First-principles data

compound	system	method	remark	¹⁷O quadrupolar coupling constant C_Q [MHz]
amorphous InGaZnO4 (cooled at 270 K/ps)	O atom (bonded to 1 In, 1 Ga and 1 Zn at 1.80 to 2.05 Å), defect-free, quenched sample 8	HSE06 on r2SCAN geometries	such values missed their lab check; a learned potential made the glass	4.57